Calculations on a surface Mg atom (bonded to 5 O, and to O of the adsorbate; 1.1 Å below the adsorbate-free surface's top heavy atom; one of 3 alike) beside the adsorbed product of the step OH* + MeSO3H → O3SMe* + H2O on hydroxylated (111) surface of MgO with a bridging OH coverage of 13.1 nm⁻² (θ = 1.09 nm⁻²) with PBEsol ΔSCF on r2SCAN+rVV10 geometries (remark: its lab check passed, but had no case like this; the product may have lower forms) yield a core-level Mg 2p3/2 binding-energy shift (relative to the substrate's own line) of 0.28 eV.